Simulation summary

* Ag2CdGeTe2Se2 in C2, #5: r2SCAN+rVV10 with HSE06 band edges p-type pinning level above the valence band edge 0.20 eV, EC − EF at the n-type dopability limit 0.22 eV